DFT results

| Compound | Case | Functional | Remark | Thermochemical threshold energy at 0 K [eV] |
|---|---|---|---|---|
| the gas-phase ion-pair formation e⁻ + SbH2(tBu) → SbH2⁻ + tBu⁺ + e⁻ | - | PBE0-D3(BJ)//ωB97X-D3(BJ) | not checked against measurements | 7.39 |
| the gas-phase dissociative electron attachment e⁻ + NiCl(OH) → NiCl + OH⁻ | - | ωB97M-V//ωB97X-D3(BJ) | not checked against measurements; an electronic state is unsure | 1.93 |
| dissociative electron attachment to gas-phase CH2FO yielding O⁻ and CH2F | parent molecule: fluoromethoxy radical | ωB97M-V//ωB97X-D3(BJ) | not checked against measurements | 2.97 |
| electron-impact cracking of GaHCl gas to GaCl⁺ + H + 2e⁻ | - | ωB97M-V//ωB97X-D3(BJ) | not checked against measurements | 10.84 |
| SiCl2(OH)⁺ + OH + 2e⁻ channel in electron ionization of gas-phase SiCl2(OH)2 | - | r2SCAN-D4//ωB97X-D3(BJ) | not checked against measurements | 13.04 |
| gas-phase ion-pair formation e⁻ + RhCp(NCMe) → RhCp⁻ + MeCN⁺ + e⁻ | NCMe: acetonitrile | r2SCAN-D4//ωB97X-D3(BJ) | not checked against measurements | 12.27 |
| Zn(O2CH)⁺ + O2CH + 2e⁻ channel in electron ionization of gas-phase Zn(O2CH)2 | - | ωB97M-V//ωB97X-D3(BJ) | not checked against measurements | 12.80 |
| reaction MoCl2(NH2)(g) + e⁻ → MoCl2⁺(g) + NH2⁻(g) + e⁻ | - | B2GP-PLYP-D3(BJ)//ωB97X-D3(BJ) | not checked against measurements | 11.62 |
| electron-induced dipolar dissociation of gaseous NClBr into Cl⁻ and NBr⁺ | - | B2GP-PLYP-D3(BJ)//ωB97X-D3(BJ) | not checked against measurements; spin-contaminated | 9.08 |
| IrF2⁺ + NH2 + 2e⁻ channel in electron ionization of gas-phase IrF2(NH2) | - | r2SCAN-D4//ωB97X-D3(BJ) | not checked against measurements | 13.05 |
| the gas-phase dissociative electron attachment e⁻ + GeCl4(NH3) → GeCl3(NH3) + Cl⁻ | - | B2GP-PLYP-D3(BJ)//ωB97X-D3(BJ) | not checked against measurements | -0.14 |
| SiH3⁻ formation from AsH2(SiH3) by gas-phase DEA with loss of neutral AsH2 | - | CCSD(T)//ωB97X-D3(BJ) | not checked against measurements | 1.33 |